SnNbO3F (Pna21), (001) surface by DFT (r2SCAN) -> surface energy γ 0.2 J/m²